| crystal | symmetry | case | theory | remark | result | observed |
|---|---|---|---|---|---|---|
| ordered Mg0.5Zn0.5S0.75Te0.25 | Pmmm | - | r²SCAN | - | density of states N(E) averaged over approximately EF ± 0.2 eV 0.089 states/eV per atom | - |
| AlB2-type manganese diboride | - | - | LDA | not the ground state | density of states N(E) averaged over approximately EF ± 0.2 eV 0.399 states/eV per atom; avg. Fermi velocity vF 4.122 10⁵ m/s; spin polarisation near the Fermi level -0.88 %; maximum atom-resolved spin moment 1.850 μB | ordered moment 2.6 μB (for Mn, 77 K) |
| ScNiBi2 | P4/nmm | external pressure of 1 GPa | r²SCAN | - | density of states N(E) averaged over approximately EF ± 0.2 eV 0.584 states/eV per atom | - |
| Ta3NbW2Ag2 | Pmm2 | at 3 GPa | HSE12 | - | density of states N(E) averaged over approximately EF ± 0.2 eV 0.613 states/eV per atom | - |
| beta1-Cu3Al | Fm-3m | +0.75% biaxial strain in the (110) plane | GGA-PBEsol | - | density of states N(E) averaged over approximately EF ± 0.2 eV 0.267 states/eV per atom; avg. Fermi velocity vF 11.78 10⁵ m/s; energy difference ΔE with respect to the unstrained lattice 1.121 meV atom⁻¹; average in-plane stress (tensile positive) 2.237 GPa | - |
| K2TiN2 | P-3m1 | -2.4% biaxial strain in the (0001) plane | HSE | - | density of states N(E) averaged over approximately EF ± 0.2 eV 0.384 states/eV per atom; energy difference ΔE with respect to the unstrained lattice 13.71 meV atom⁻¹; average in-plane stress (tensile positive) -5.042 GPa | - |
| Au2PbSb | P4/mmm | on the lattice of Au2SnSb | optB88-vdW | - | density of states N(E) averaged over approximately EF ± 0.2 eV 0.447 states/eV per atom; avg. Fermi velocity vF 10.96 10⁵ m/s | - |
| CaScSb2 | I4/mmm | (001) plane strained biaxially by +3.6% | rMS-RPBEl | - | density of states N(E) averaged over approximately EF ± 0.2 eV 0.670 states/eV per atom | - |
| Ca2N | R-3m | - | rev-vdW-DF2 | - | density of states N(E) averaged over approximately EF ± 0.2 eV 0.306 states/eV per atom; avg. Fermi velocity vF 4.521 10⁵ m/s | - |
| Ru2RhNiAl4 | P4mm | - | GGA-PBEsol | doubtful | density of states N(E) averaged over approximately EF ± 0.2 eV 0.501 states/eV per atom | - |
| VCoGe | P4/nmm | - | WC | - | density of states N(E) averaged over approximately EF ± 0.2 eV 0.362 states/eV per atom; modulus of rigidity (Hill average) 54.14 GPa; Hill Young's modulus EH 146.5 GPa; elastic constant C11 266.6 GPa; elastic constant C12 134.2 GPa; elastic constant C13 101.9 GPa | - |
| Sc2CuC2 | C2/m | -1% uniaxial strain along [001] | GGA-PBEsol | - | density of states N(E) averaged over approximately EF ± 0.2 eV 0.457 states/eV per atom; energy difference ΔE with respect to the unstrained lattice 0.294 meV atom⁻¹; stress along the uniaxial loading direction (positive for tension) -0.885 GPa | - |
| Ba4Ir2AuZn | P-6m2 | - | r²SCAN | - | density of states N(E) averaged over approximately EF ± 0.2 eV 0.765 states/eV per atom | - |
| Nb2MoCu | P4/mmm | - | GGA-PBEsol | - | density of states N(E) averaged over approximately EF ± 0.2 eV 0.805 states/eV per atom; avg. Fermi velocity vF 3.619 10⁵ m/s | - |
| Mn3Sn | Pm-3n | - | BEEF-vdW | not the ground state | density of states N(E) averaged over approximately EF ± 0.2 eV 0.870 states/eV per atom; spin polarisation near the Fermi level -44.80 %; maximum atom-resolved spin moment 3.416 μB; energy relative to the P63/mmc phase 77.82 meV atom⁻¹ | Mn3Sn (phase not stated): ordered moment 3 μB (for Mn, approximate, non-collinear 120 degree order) |
| Ca2Cu3AlGe4 | P-4m2 | - | LAK | - | density of states N(E) averaged over approximately EF ± 0.2 eV 0.244 states/eV per atom | - |
| ordered Hf0.5Zr0.5IrCoIn | P-4m2 | - | HSE03 | - | density of states N(E) averaged over approximately EF ± 0.2 eV 0.276 states/eV per atom; spin polarisation near the Fermi level 79.44 %; maximum atom-resolved spin moment 1.629 μB | - |
| PbPt2S3Se3 | Cm | - | SOGGA | - | density of states N(E) averaged over approximately EF ± 0.2 eV 0.113 states/eV per atom | - |
| EuMg5 | F-43m | - | HSE | - | density of states N(E) averaged over approximately EF ± 0.2 eV 0.487 states/eV per atom; spin polarisation near the Fermi level -4.67 %; maximum atom-resolved spin moment 7.062 μB; energy relative to the P6/mmm phase 28.15 meV atom⁻¹ | - |
| PdAlSn | R3m | in the PdInSn lattice | GGA-PBEsol | - | density of states N(E) averaged over approximately EF ± 0.2 eV 0.464 states/eV per atom; avg. Fermi velocity vF 6.686 10⁵ m/s | - |
| nickel disulfide | P63mc | uniaxial strain ∥ [11-20]: -2.4% | LDA | - | density of states N(E) averaged over approximately EF ± 0.2 eV 0.377 states/eV per atom | - |
| TiSe2 | R-3m | - | TM | - | density of states N(E) averaged over approximately EF ± 0.2 eV 0.266 states/eV per atom | - |
| MoRh3Co2 | P-6m2 | - | GGA-PBEsol | - | density of states N(E) averaged over approximately EF ± 0.2 eV 0.947 states/eV per atom; spin polarisation near the Fermi level -22.64 %; maximum atom-resolved spin moment 1.765 μB | - |
| Fe3Co3Pd4 | P3m1 | - | GGA-PBEsol | - | density of states N(E) averaged over approximately EF ± 0.2 eV 1.045 states/eV per atom; spin polarisation near the Fermi level -52.95 %; maximum atom-resolved spin moment 2.800 μB | - |